Simulation summary

SrMg2Au2Al2 (R-3m) by TPSS → V/N 22.5 Å^3/atom
monoclinic BaAu2SiS3Se (C2), C2 order with 40% unlike pairs by r2SCAN meta-GGA → V/N 25.5 Å^3/atom